transition-state theory on rev-vdW-DF2//r²SCAN+rVV10 predicts that MoCl5 adsorbed on a full inhibitor layer of benzoic acid (bound by PhCOOH + NH2* → C7H5O2* + NH3; 4.3 per nm²) on a-Si3N4 with 4.3 NH2/nm² and 4.3 NH/nm² (lateral cell area: 1.16 nm²) (remark: not checked against measurements; one patch of a glass that a learned potential made; the slab has a lower form; with estimated vibrations) has a log10(k_des/s⁻¹) for molecular desorption at 250 °C of 12.2. r²SCAN-D4/SMD//B3LYP-D4 with no outer waters gives the aqueous conversion of [Ge(OH)5]⁻ (trigonal bipyramidal, singlet) to [GeO(OH)3]⁻ (tetrahedral, singlet) (liquid water as the balancing species) (remark: not checked against measurements) a ΔG°(25 °C) of 15.8 kJ/mol. r²SCAN-D4//PBE0-D3(BJ) gives the gas-phase reaction IrBr → Ir + Br (remark: not checked against measurements; spin-orbit coupling is treated only roughly) a reaction enthalpy for bond cleavage at 298 K of 310.7 kJ/mol. HSE06-D3(BJ)//r²SCAN+rVV10 predicts that the reaction BuSH → SBu* + H* (by S-H scission, opening one of the surface's Si-O bonds; BuSH = butanethiol) on noncrystalline SiO2 with a surface Si-CH3 concentration of 4.1 per nm² (lateral cell area: 1.45 nm²) (remark: r2SCAN+rVV10 missed its lab check on barriers; may include the release of crowding strain; one patch of a glass that a learned potential made; the slab may have a lower form) has an activation barrier relative to the adsorbed state of 1.24 eV and an energy of the transition state with respect to the separated reactants of 0.52 eV. r2SCAN meta-GGA predicts that an O atom (bonded to 2 In and 2 Ga; 3.34 Å from the defect) at an O vacancy (charge +2; the missing O was bonded to 1 In and 2 Ga; nearest metals Ga at 2.3 Å, Ga at 2.3 Å, Ga at 2.6 Å, Ga at 2.8 Å and In at 3.1 Å) in amorphous InGaO_x (In/Ga = 1/1) (remark: not checked against measurements; a learned potential made the glass; without the cell's charged background, about 0.2 eV higher per unit of positive charge; with the core hole its sign may differ) has an initial-state O 1s core-level shift (CLS) from the mean O binding energy in the defect-free film of 0.47 eV and an O 1s binding energy shift without final-state effects, relative to the same atom in the absence of the defect of 0.15 eV. r²SCAN on PBEsol geometries predicts that randomly distributed H_N substitutional defects in cubic zirconium mononitride [Fm-3m] (24% of N sites, equivalent to 12.0 per 100 total lattice sites) has a rough proportion of the projected density of states (PDOS) at the Fermi energy due to zirconium of 87 %, a rough proportion of the projected density of states (PDOS) at the Fermi energy due to nitrogen of 13 % and a rough proportion of the projected density of states (PDOS) at the Fermi energy due to hydrogen of 0.0 %. r²SCAN+rVV10 predicts that a C atom (bonded to H, 2 C and Co; one of 5 alike) of intact adsorbed CoCp(CO)2 on Ir(111) with a quarter monolayer of O adsorbed at fcc hollows in a (2×2) pattern (surface coverage 0.98 nm⁻²) (remark: partly dissociated, with a bond stretched by over 18%; at best metastable, as a reacted form is lower; a bond of the surface opens) has a bond length d(C-H) of 1.08 angstrom, a r(C-C) of 1.42 angstrom, a bond length d(C-Co) of 2.11 angstrom and a vertical distance above the highest heavy atom of the adsorbate-free surface of 2.4 angstrom. RPBE-D3//r²SCAN+rVV10 gives SiH(NMe2)3 adsorbed on bare amorphous InGaZnO4 (coverage 0.86 per nm², reacted: split into SiC6H18N3 (on O and Zn) and H (on Ga), 1 Si-H bond opened) (remark: not checked against measurements; one small patch, and a learned potential made the glass; other products may be lower) an energy change on reactive adsorption of the gas-phase molecule (negative if exothermic) of -2.78 eV. ωB97X-D3(BJ) predicts that the gas-phase transition state leading from WCl5 + SiF(OSiH3)3 to WCl4F + SiCl(OSiH3)3 (doublet path; second reactant: a molecular model of a fluoride; surface modeled: silica) has a d(Si–Cl) of the forming bond of 2.42 angstrom and a MBO of the forming Si–Cl bond of 0.53. scalar-relativistic PBE0 predicts that an isolated pair of neutral Rh and Hg atoms (lowest electronic state found, classical scattering by the repulsive part of the potential, by centre-of-mass energy) (remark: not checked against measurements) has a momentum-transport cross section for collisions at 100 eV of 5.54 Å², a momentum-transport cross section for collisions at 300 eV of 3.60 Å², a momentum-transport cross section for collisions at 1000 eV of 2.08 Å² and a momentum-transport cross section for collisions at 3000 eV of 1.18 Å². r2SCAN meta-GGA predicts that an additional ruthenium atom in the amorphous Zr2Al2O7 matrix (defect charge +4, energetically preferred site of each cell, arithmetic mean over cells) (remark: a learned potential made the glass) has a Bader charge on the Ru atom of 1.82 e and a N↑ − N↓ of 2 μB. PBEsol ΔSCF on r²SCAN+rVV10 geometries gives a C atom (in C4H9S; bonded to 3 H and C) of reacted BuSH (split into C4H9S (on Mo) and H (on Mo)) on bare Mo(110) (coverage 0.89 per nm²) (remark: not checked against measurements; other products may be lower; the hole is probably overscreened in this small cell) a core-level C 1s binding-energy shift (relative to C bonded to 3 H and C in gaseous BuSH, after adding the adsorbate-free surface's work function) of -1.24 eV. r2SCAN meta-GGA predicts that Si-doped InP (F-43m, 3.1×10²⁰ cm⁻³, 1.56% of P sites substituted) (periodically arranged neutral impurities, cell dimensions from r2SCAN+rVV10 for the undoped crystal, no spin-orbit interaction) (remark: the same calculation in HSE06 missed its lab check) has a Burstein–Moss shift of the undoped host at the same hole concentration in the rigid-band approximation of 0.214 eV, a conductivity effective mass of the undoped host with the same number of holes in the rigid-band model of 0.496 mₑ and an unscreened plasma energy of the undoped host in the rigid-band approximation at the same hole concentration of 0.923 eV. PBEsol on r²SCAN+rVV10 geometries gives the 8-formula-unit CaTiO3 perovskite supercell with 1 Al substituted for Ti and 1 F for O (zero-stress geometry in P1, lowest-energy atomic arrangement found, axes chosen so that a_pc ≤ b_pc ≤ c_pc) (remark: not checked against measurements) a mean Born dynamical charge of calcium in the a direction of 2.41 e, an average Ca Born charge Z* parallel to b of 2.44 e, a Born effective charge along c averaged over all Ca ions of 2.50 e, a mean Born dynamical charge of titanium in the a direction of 6.66 e, an average Ti Born charge Z* parallel to b of 6.65 e and a Born effective charge along c averaged over all Ti ions of 6.44 e. ωB97M-V//ωB97X-D3(BJ) predicts that the gas-phase reaction Hf(CH3O)(MeCp)2(CH3) + cyclo[OSiH2OSiH2] → Hf(OSiH2OSiH2OCH3)(MeCp)2(CH3) (second reactant: a molecular model of a siloxane ring of two Si; surface modeled: silica) (remark: not checked against measurements) has a 298 K enthalpy of the transition structure for elementary step 2 of 2 on the singlet PES relative to infinitely separated reactants of -99.6 kJ/mol. harmonic transition-state theory on RPBE//rev-vdW-DF2 predicts that *Mo(CO)4 → *Mo(CO)3 + *CO on β-Mo2N(001) (Mo/N-terminated) (remark: a bond is so stretched that an adsorbate may be little more than its pieces; a ligand is bound by another atom than usual; the saddle has no imaginary mode on a rigid slab) has a log10 k_fwd (s⁻¹) at 200 °C of 8.2, a log10 k_fwd (s⁻¹) at 300 °C of 9.0 and a log10 k_fwd (s⁻¹) at 400 °C of 9.5.